Calculated properties

CCHCCHCH(C)O adsorbed on Ru(10-15) by rev-vdW-DF2 => net adsorbate charge (Bader partitioning of the electron density) -1.85 e, adsorption-induced work function change at a coverage of one adsorbate per 1.35 nm² -0.14 eV, highest harmonic vibrational frequency of the adsorbate 2985 cm-1
atomic Cl adsorbed on Mo(110) precovered with 5.3 Cl per nm², 1.12 nm² cell by rev-vdW-DF2 (remark: the layer rearranges into a higher form than its reference, and a lower one may exist) => net adsorbate charge (Bader partitioning of the electron density) -0.57 e, work function shift upon adsorption 0.06 eV, highest harmonic vibrational frequency of the adsorbate 257 cm-1
benzene adsorbed on dried amorphous SiO2, with strained, exposed Si and 1.4 free OH per nm², adsorbed without dissociation, 0.69/nm² by r²SCAN+rVV10 (remark: one small patch, and a learned potential made the glass; the surface is metastable, as it has a lower form) => Bader net charge on the adsorbed molecule or its fragments 0.05 e, vacuum level shift ΔE_vac due to adsorption -0.19 eV
BBB adsorbed on Rh(211) by rev-vdW-DF2 (remark: the surface itself rearranges; some starts fell apart, so it may be short-lived) => net adsorbate charge (Bader partitioning of the electron density) 0.68 e, adsorption-induced work function change at a coverage of one adsorbate per 1.07 nm² -0.23 eV, highest harmonic vibrational frequency of the adsorbate 851 cm-1